DFT results

Within DD-PBE0 on HSE06 geometries, the V(Mg)–N(O) complex in rocksalt MgO (charge -2, spin 1/2, about C4v symmetry, nucleus: Mg with 5 O at 2.07 to 2.11 Å and 1 N at 2.10 Å, 2.1 Å from the atom with the most spin) is found to have a ²⁵Mg nuclear quadrupole coupling constant of 1.18 MHz and an integrated spin magnetization in the atom's Voronoi volume of 0.058 electrons.